Simulation summary

According to rev-vdW-DF2, trigonal PtHf₅Sn₆S₂₄ [P3̄1m, no. 162] has a ρ of 5.25 g/cc and a signed distance to the hull of all other phases (positive above) of 47 meV/atom.

At the r²SCAN level, cubic K₂SnH₆ [Fm3̄m, no. 225] shows a ρ of 2.44 g/cc, a signed distance to the hull of all other phases (positive above) of 105 meV/atom and an E_coh of 2.15 eV/atom.

At the r²SCAN+rVV10 level, rhombohedral NOF₃ [R3m, no. 160] shows a ρ of 2.09 g/cc, a signed distance to the hull of all other phases (positive above) of 13 meV/atom and an E_coh of 2.62 eV/atom.

According to r²SCAN+rVV10, SnGeTeS [R3m] has a ρ of 5.53 g/cc, a signed distance to the hull of all other phases (positive above) of 76 meV/atom and an E_coh of 3.47 eV/atom.

At the r²SCAN level, rhombohedral LiAl₂B₄N [R3̄m, no. 166] shows a ρ of 2.85 g/cc, a signed distance to the hull of all other phases (positive above) of 187 meV/atom, an E_coh of 5.17 eV/atom and a density of states at the Fermi level of 0.13 per eV per atom.

At the r²SCAN+rVV10 level, PtGeTe [Pca21] shows a ρ of 10.59 g/cc, a signed distance to the hull of all other phases (positive above) of 10 meV/atom and an E_coh of 4.70 eV/atom.

At the r²SCAN level, tetragonal Al₄SnSb₂Se [I4̄2m, no. 121] shows a ρ of 4.04 g/cc, a signed distance to the hull of all other phases (positive above) of 69 meV/atom and an E_coh of 3.43 eV/atom.

At the r²SCAN level, hexagonal BaHgZn₄ [P6/mmm, no. 191] (NSP calculation) shows a ρ of 7.47 g/cc, an E_coh of 1.55 eV/atom and a density of states at the Fermi level of 0.465 per eV per atom.

At the vdW-DF-cx level, trigonal TeSe₂ [P3̄m1, no. 164] shows a ρ of 6.02 g/cc, a signed distance to the hull of all other phases (positive above) of -16 meV/atom and a density of states at the Fermi level of 0.01 per eV per atom.

At the vdW-DF3-opt2 level, trigonal Nb₄C₃Cl₂ [P3̄m1, no. 164] shows a ρ of 6.33 g/cc and a density of states at the Fermi level of 0.299 per eV per atom.

According to r²SCAN+rVV10, orthorhombic ScSbSe₃ [Pnma, no. 62] has a ρ of 5.10 g/cc, a signed distance to the hull of all other phases (positive above) of 4 meV/atom and an E_coh of 4.14 eV/atom.

At the r²SCAN level, trigonal Al₂WCN₂ [P3m1, no. 156] shows a ρ of 7.33 g/cc, a signed distance to the hull of all other phases (positive above) of 344 meV/atom, an E_coh of 6.19 eV/atom and a density of states at the Fermi level of 0.20 per eV per atom.

At the r²SCAN+rVV10 level, tetragonal MnGa₂GeN₄ [I4̄2m, no. 121] shows a ρ of 5.80 g/cc, a signed distance to the hull of all other phases (positive above) of 40 meV/atom and an E_coh of 4.65 eV/atom.

According to r²SCAN+rVV10, B1 LaBi has a ρ of 7.94 g/cc, an E_coh of 4.69 eV/atom and a density of states at the Fermi level of 0.078 per eV per atom.

According to r²SCAN, ZrSiSe [P4/nmm] has a ρ of 5.86 g/cc, a signed distance to the hull of all other phases (positive above) of -87 meV/atom, an E_coh of 5.50 eV/atom and a density of states at the Fermi level of 0.09 per eV per atom. Experiment gives ZrSiSe (P4/nmm) a density of 5.98 g/cm³ (tetragonal, X-ray density).

According to r²SCAN+rVV10, CuCrS2 [P63mc] has a ρ of 4.62 g/cc, a signed distance to the hull of all other phases (positive above) of 15 meV/atom and an E_coh of 4.28 eV/atom.

According to r²SCAN, LiNbO3-type ZnSnO3 [R3c] has a ρ of 6.84 g/cc, a signed distance to the hull of all other phases (positive above) of 32 meV/atom and an E_coh of 4.36 eV/atom.

According to r²SCAN+U, hexagonal LiScMo₃O₈ [P6₃mc, no. 186] has a ρ of 5.38 g/cc and a signed distance to the hull of all other phases (positive above) of 87 meV/atom. As measured, LiScMo3O8 (P3m1) has a density of 5.51 g/cm³ (powder).

At the r²SCAN level, trigonal Ba₃LaAgMn₂O₉ [P321, no. 150] shows a ρ of 6.53 g/cc, a signed distance to the hull of all other phases (positive above) of 66 meV/atom and an E_coh of 5.36 eV/atom.

At the r²SCAN+U level, NiNb2O6 [Pbcn] shows a ρ of 5.61 g/cc and a signed distance to the hull of all other phases (positive above) of -41 meV/atom.

According to r²SCAN, monoclinic AgCuZnSiTe₄ [Pc, no. 7] has a ρ of 5.71 g/cc and an E_coh of 2.98 eV/atom.

According to r²SCAN+rVV10, Ti2N2ICl [Pmma] has a ρ of 3.59 g/cc and an E_coh of 5.29 eV/atom.

According to r²SCAN, tetragonal Li₅Si₃B₁₂ [I4̄m2, no. 119] has a ρ of 1.79 g/cc, a signed distance to the hull of all other phases (positive above) of 86 meV/atom, an E_coh of 4.97 eV/atom and a density of states at the Fermi level of 0.06 per eV per atom.

According to r²SCAN, hexagonal LiIr₂Sn₃ [P6₃/mmc, no. 194] has a ρ of 11.45 g/cc, a signed distance to the hull of all other phases (positive above) of 48 meV/atom, an E_coh of 4.57 eV/atom and a density of states at the Fermi level of 0.24 per eV per atom.

At the r²SCAN level, orthorhombic LiMgMn₂GeAs [Pmm2, no. 25] shows a ρ of 4.23 g/cc, a signed distance to the hull of all other phases (positive above) of 96 meV/atom and an E_coh of 3.19 eV/atom.

According to r²SCAN, rhombohedral C₇N [R3m, no. 160] has a ρ of 2.31 g/cc, a signed distance to the hull of all other phases (positive above) of 151 meV/atom, an E_coh of 7.11 eV/atom and a density of states at the Fermi level of 0.22 per eV per atom.

At the r²SCAN level, hexagonal YN [P6₃/mmc, no. 194] shows a ρ of 5.71 g/cc and an E_coh of 6.05 eV/atom. Experiment gives YN (Fm-3m) a density of 5.887 g/cm³ (X-ray) and a cohesive energy of 1197 kJ/mol (heats of formation).

At the r²SCAN level, hexagonal Au₂TlSb [P6̄m2, no. 187] shows a ρ of 12.47 g/cc, a signed distance to the hull of all other phases (positive above) of 65 meV/atom, an E_coh of 2.90 eV/atom and a density of states at the Fermi level of 0.36 per eV per atom.

According to r²SCAN, delafossite-type CuTaN₂ has a ρ of 9.15 g/cc, a signed distance to the hull of all other phases (positive above) of 149 meV/atom and an E_coh of 6.06 eV/atom.

At the r²SCAN level, orthorhombic CsMgH₃ shows a ρ of 3.07 g/cc, a signed distance to the hull of all other phases (positive above) of -4 meV/atom and an E_coh of 2.22 eV/atom.

According to r²SCAN, rhombohedral CuGe₃Si [R3̄m, no. 166] has a ρ of 5.20 g/cc, a signed distance to the hull of all other phases (positive above) of 29 meV/atom, an E_coh of 4.03 eV/atom and a density of states at the Fermi level of 0.08 per eV per atom.

According to r²SCAN+rVV10, RuI2 [P-3m1] has a ρ of 6.92 g/cc, a signed distance to the hull of all other phases (positive above) of 52 meV/atom and an E_coh of 3.28 eV/atom.